First-principles data

[RPBE//r²SCAN+rVV10] F-covered amorphous HfO2 (6.7 F atoms/nm²), etch step *HfF5 + *O + HF(g) + H2O(g) → *HfF5-F + *O-H + H2O(g) (HF splitting its H-F bond over HfF5 and O, with H2O as the proton's relay), at a site where one Hf atom starts bonded to F at 1.89, F at 2.06, F at 2.09, F at 2.15, F at 2.16, O at 1.96 Å, 1.19 nm² cell (remark: not checked against measurements; an adsorbed atom ends beneath the surface; one patch of a glass that a learned potential made; one site of one small amorphous model; the surface is metastable, as it has a lower form): most favorable ΔEr among the sites examined, with reactants and products both at infinite separation = -0.21 eV
[HSE06-D3(BJ)//r²SCAN+rVV10 with a ωB97M-V cluster correction] Si(100)-(2×1), with one H on each dimer atom, etch step (*Si)2(*SiH)Si• + SF4(g) → (*Si)2(*SiH)SiF + SF3(g) (the dangling bond taking F from SF4), 1.18 nm² cell (remark: not checked against measurements; its electronic state is in doubt): relative energy of the adsorbed product state (separated reactants = 0) = -1.77 eV
[RPBE//rev-vdW-DF2] reaction Al(N(CH3)2)(hfac)* → Al(N(CH3)2)* + hfac* on Al/Cu-terminated θ-CuAl2(101), hfac: hexafluoroacetylacetonate (remark: this method puts whole depositions too far uphill; the surface itself rearranges): ΔEr (each adsorbed species calculated separately) = 1.44 eV
[r²SCAN+rVV10//rev-vdW-DF2] decomposition of chemisorbed or physisorbed CH3CH(CH3)O to surface-bound CH3CHCH3 and O on Si/Ti-terminated Ti5Si3(0001) (remark: not checked against measurements; run without spin, with rev-vdW-DF2's change with spin added; the program warned about an electronic state; an adsorbed atom has sunk below the surface): ΔEr (each adsorbed species calculated separately) = -2.42 eV
[ωB97M-V//r²SCAN+rVV10] HfF4 (100) surface, ligand transfer F* + TiCl4 → Cl* + TiFCl3, which hands Cl to a top Hf atom (originally bonded to 6 F; already with 2 Cl in place of as many F), 1.52 nm² surface cell (remark: not checked against measurements; other bonds change too): overall reaction energy, separated reactants to separated products = 0.47 eV, reaction energy with products still adsorbed, relative to the separated reactants = -0.66 eV, product desorption energy = 1.13 eV
[r²SCAN+rVV10] Si0.5Ge0.5(100)(2×1) with one Cl per dimer atom, etch step (*Ge)(*Si)GeCl2 + Cl(g) → (*Ge)GeCl3 + *Si• (Cl• breaking the Ge-Si back bond, from the Ge side; once the site has reacted with 1 Cl2), at a site where one Ge atom starts bonded to Cl at 2.18, Cl at 2.27, Si at 2.44, Ge at 2.53 Å, 1.22 nm² cell (remark: not checked against measurements; includes the strain of a crowded layer; one random arrangement of the alloy; the path was followed in a higher electronic state; without the halogen atom's spin-orbit coupling): ΔE_rxn (separated reactants → product) = -2.24 eV
[HSE06-D3(BJ)//r²SCAN+rVV10] hydroxylated monoclinic ZrO2(-111) carrying 2.3 on-top (terminal) OH, 2.3 bridging OH and 2.3 H2O per square nanometre, etch step *Zr + *OH + HF(g) + HF(g) → *Zr-F + HF(g) + H2O(g) (HF turning OH into H2O, with a second HF as the proton's relay), 1.33 nm² surface cell (remark: not checked against measurements; the product is barely a minimum): relative energy of the adsorbed product state (separated reactants = 0) = -1.59 eV, combined desorption energy of the two volatile products = 1.12 eV
[optB88-vdW//rev-vdW-DF2] Cl loss from WOCl4* to form WOCl3* and Cl* on the Si-terminated (112) facet of tetragonal-phase WSi2 already carrying 14.5 Si adatoms per nm², surface cell area 1.24 nm² (remark: this method puts whole depositions too far uphill; the surface itself rearranges; the layer rearranges into a lower form than its reference; the search may have missed a lower arrangement of the layer): ΔEr (each adsorbed species calculated separately) = -1.35 eV
[r²SCAN+rVV10] otherwise clean Ge(001)-2×1, reaction GeH3* → GeH2* + H* (decomposition of an adsorbed fragment; the group's H moves to a surface Ge atom that is three or more bonds from its site) at the two atoms of one dimer (Ge-GeH3 and Sn-H), 2.56 nm² cell (remark: not checked against measurements): reaction energy, E(products) − E(reactants) = 0.54 eV, energy of reaction to the product, lowest-energy site found = -0.38 eV
[rev-vdW-DF2] CCHCHCO* → CCHCHC* + O* on Ir(100) (remark: not checked against measurements): ΔEr (each adsorbed species calculated separately) = 0.09 eV
[rev-vdW-DF2] the reaction (Cp)* → cyclo[CCHCHCHCH]* + H* on Al/Cu-terminated η2-CuAl(001) (axes b < c < a) (remark: not checked against measurements): ΔEr (each adsorbed species calculated separately) = 0.10 eV
[rev-vdW-DF2] the reaction Al(C2H5)2(EtCp)* → Al(C2H5)2* + (EtCp)* on Al/Ru-terminated RuAl(110) (remark: this method puts whole depositions too far uphill; an adsorbate's ring lies on the surface, and has nearly left its metal): ΔEr (each adsorbed species calculated separately) = -0.31 eV
[rev-vdW-DF2] Al(iPr-amd)(CH3)* → Al(CH3)* + iPr-amd* on Al-terminated Ni2Al3(10-11), iPr-amd: N,N'-diisopropylacetamidinate (remark: this method puts whole depositions too far uphill): ΔEr (each adsorbed species calculated separately) = -0.06 eV
[optB88-vdW//rev-vdW-DF2] splitting of adsorbed CH3 into adsorbed CH2 and one hydrogen adatom on Si-terminated NbSi2(10-12) with silicon predeposited at an areal density of 11.7 atoms/nm², surface cell area 1.53 nm² (remark: not checked against measurements; the layer has a lower arrangement that the search missed): ΔEr (each adsorbed species calculated separately) = -0.05 eV
[rev-vdW-DF2] dissociation of adsorbed Mo((CH3)3CN)2(NH2) into adsorbed Mo((CH3)3CN)2 and adsorbed NH2 on Mo/N-terminated β-Mo2N(001) (remark: this method puts whole depositions too far uphill; the program warned about an electronic state): ΔEr (each adsorbed species calculated separately) = -0.19 eV
[r²SCAN+rVV10//rev-vdW-DF2] the reaction CH3CH2I* → C2H5* + I* on Ru(0001) precovered with 1.3 dmbd per nm², 1.59 nm² cell, dmbd: 2,3-dimethylbutadiene (remark: not checked against measurements): ΔEr (each adsorbed species calculated separately) = -1.70 eV
[PBE0-D3(BJ) on r²SCAN+rVV10 geometries] LaAlO3 in non-crystalline form, reaction La-O + HBr → La-Br + H-O of one molecule with one La-O bond, at a 2.32 Å bond chosen for low product energy, attacked La: 6 O, leaving O: 4 La at 108°, 112° and 126° to the bond (remark: the same calculation in r2SCAN+rVV10 missed its lab check on reaction energies; a learned potential made the glass; other bonds change too; the search is unsure in glasses with a metal; the molecule falls apart with no barrier; the attacked bond doesn't fully break): energy change on reaction, starting from the free gas and the gas-free glass (negative when favoured) = -1.62 eV
[RPBE//rev-vdW-DF2] CH3C(CH)(CH2)NH2* → CH3C(C)(CH2)NH2* + H* on Pt(111) (remark: not checked against measurements): ΔEr (each adsorbed species calculated separately) = 0.11 eV
[HSE06-D3(BJ)//r²SCAN+rVV10] amorphous SiO2 with 4.1 OH per nm², reaction O-H* + O-P(NMe2)2* → (O)2P(NMe2)* + HNMe2 (later ligand exchange; following O-H* + P(NMe2)3 → O-P(NMe2)2* + HNMe2; the grafted P is bonded to one O of the surface), 1.45 nm² cell (remark: not checked against measurements; one patch of a glass that a learned potential made): ΔE_rxn (to separated products) = 0.48 eV, energy of reaction to the adsorbed products, without desorption = -0.40 eV, desorption energy of the gas-phase product = 0.88 eV
[r²SCAN+rVV10//rev-vdW-DF2] the reaction CCHNH2* → CCHNH* + H* on Co/Si-terminated CoSi2(110) (remark: not checked against measurements): ΔEr (each adsorbed species calculated separately) = -0.52 eV
[rev-vdW-DF2] reaction Rh(CO)* → Rh* + CO* on Si-terminated MnP-type RhSi(011) (axes b < a < c) precovered with 15.2 Si per nm², surface cell area 1.58 nm² (remark: this method puts whole depositions too far uphill; the surface itself rearranges): ΔEr (each adsorbed species calculated separately) = 1.04 eV
[r²SCAN+rVV10//rev-vdW-DF2] the reaction Co(CH2CHCH2)(CO)3* + O* → Co(CO)3* + CH2CHCH2O* on Co(0001) (remark: this method puts whole depositions too far uphill; a ligand is bound by another atom than usual; its magnetic state may differ from rev-vdW-DF2's): ΔEr (each adsorbed species calculated separately) = -0.04 eV
[optB88-vdW//rev-vdW-DF2] decomposition of SiH2I2* to SiH2I* + I* over silicon-terminated TaSi2(10-12) with preadsorbed bromine (7.9 atoms/nm²), surface cell area 1.53 nm² (remark: not checked against measurements; the surface itself rearranges; an adsorbed state may be short-lived; it may split as it lands; the layer rearranges into a higher form than its reference, and a lower one may exist; the layer has a lower arrangement that the search missed; may include a further rebuilding of the surface): ΔEr (each adsorbed species calculated separately) = 0.69 eV
[ωB97M-V//r²SCAN+rVV10] amorphous Si2N2O with 1.7 NH2, 3.4 OH and 3.4 NH per nm², etch step (*NH)2(*O)SiF + HF(g) → (*NH)(*O)SiF2 + *NH2 (HF breaking the Si-N back bond, with a neighbouring group of the surface as the proton's relay), at a site where one Si atom starts bonded to F at 1.59, O at 1.64, N at 1.69, N at 1.71 Å, 1.18 nm² cell (remark: not checked against measurements; its edge-sharing tetrahedra may be unusually reactive; one patch of a glass that a learned potential made; one site of one small amorphous model; the surface is metastable, as it has a lower form): ΔE_rxn (separated reactants → product) = -1.29 eV
[optB88-vdW//rev-vdW-DF2] reaction Al(acac)Cl* → AlCl* + acac* on Al-terminated NiAl(100), acac: acetylacetonate (remark: this method puts whole depositions too far uphill): ΔEr (each adsorbed species calculated separately) = 0.13 eV
[rev-vdW-DF2] AlBrI* dissociation to AlI* + Br* on the (110) face of Al-terminated D0₂₃ (ZrAl3-type) ZrAl3 (remark: this method puts whole depositions too far uphill): ΔEr (each adsorbed species calculated separately) = 0.10 eV
[HSE06-D3(BJ)//r²SCAN+rVV10] otherwise H-terminated Ge(001)-(2×1), reaction SnCl2(g) → SnCl2* (addition to dangling bonds; the Sn atom bridges the two sites) at the two atoms of one dimer (bare Ge and bare Ge), 2.56 nm² surface cell (remark: not checked against measurements): reaction energy ΔE, separated reactants → product = -1.36 eV
[rev-vdW-DF2] SiHCl3(ad) → SiHCl2(ad) + Cl(ad) on Co/Si-terminated CoSi(100) precovered with PF3 at 4.3 × 10¹⁴ cm⁻², surface cell area 1.17 nm² (remark: not checked against measurements; an adsorbed state may be short-lived): ΔEr (each adsorbed species calculated separately) = -0.45 eV
[rev-vdW-DF2 on r²SCAN+rVV10 geometries] amorphous WO3, reaction W-O + HCl → W-Cl + H-O of one molecule with one W-O bond, at one 1.93 Å bond picked as typical, with the attacked W bonded to 6 O, and the leaving O to 2 W at an angle of 109° to the bond (remark: the same calculation in r2SCAN+rVV10 missed its lab check on reaction energies; a learned potential made the glass; its cells are open ones, with large voids; the search is unsure in glasses with a metal; the attacked bond doesn't fully break): energy change on reaction, starting from the free gas and the gas-free glass (negative when favoured) = 0.10 eV
[optB88-vdW//rev-vdW-DF2] elementary step HCOOH* → CHOH* + O* on CH2CHCH2-covered Mo(321) with 2.7 preadsorbed CH2CHCH2 per nm², surface cell area 1.11 nm² (remark: not checked against measurements): ΔEr (each adsorbed species calculated separately) = -1.03 eV
[rev-vdW-DF2//r²SCAN+rVV10] Ti(0001) with 7.6 F/nm² on the terrace, etch step *TiF2 + *F → TiF3(g) (the Ti is an adatom, and takes F from the terrace), 1.19 nm² surface cell (remark: not checked against measurements; its electronic state is in doubt; r2SCAN+rVV10's magnetism here may be an artefact; the open-shell product is less sure): net reaction energy after product desorption = 4.02 eV, product desorption energy = 3.40 eV
[optB88-vdW//rev-vdW-DF2] SiBrCl* → SiBr* + Cl* on the Sc/Si-terminated ScSi(010) surface (lattice constants c < a < b) (remark: not checked against measurements; an adsorbate has partly split): ΔEr (each adsorbed species calculated separately) = -1.31 eV